Computed values

fluorinated monoclinic HfO2(-111), with 18.3 F per nm², then modified (O replaced by 2 F: 2.3 per nm²), recoil ejection of HfF from the surface, HfF launched outward along the surface normal with 11.92 eV, all its atoms at one velocity, 4 Hf-F and 1 Hf-O surface bonds, Hf 2.01 Å below the highest atom, 1.31 nm² cell at 0 K, single run, the outgoing fragment being the kicked atoms with any ligands still hanging on, minus any that broke away by r²SCAN molecular dynamics -> kinetic energy of the departing fragment along the normal (at 215.53 fs) 1.09 eV